ScInAlN3 (space group #156), +1% uniaxial strain along [0001] by DFT (PBEsol) -> lattice constant a 3.114 Å, lattice parameter c 7.676 Å, calculated density 5.895 g/cm³, average nearest-neighbor distance ⟨d_NN⟩ 2.173 Å, smallest first-neighbour distance of indium 2.276 Å, maximum distance from In to its first-shell neighbors 2.310 Å
NbWAl6 (space group #65) by DFT (PBEsol) -> lowest q = 0 optical phonon frequency ν_opt (minus sign if imaginary) 74.95 1/cm, electron-phonon coupling strength λ 0.780, electron MFP at 300 K 3.451 nm
zinc-blende AlAs (space group F-43m), +1.6% uniaxial strain along [001] by r2SCAN+D3(BJ) -> lowest q = 0 optical phonon frequency ν_opt (minus sign if imaginary) 360.4 1/cm
Li2RhGa (space group F-43m) by DFT (PBEsol) -> D(E) averaged from about 0.2 eV below to about 0.2 eV above E_F 0.328 states/eV per atom, ⟨v_F⟩ 7.787 10⁵ m/s, isotropic shear modulus μ (Hill approximation) 39.10 GPa, modulus of elasticity (Hill average) 102.7 GPa, elastic stiffness c11 115.7 GPa, elastic stiffness c12 79.44 GPa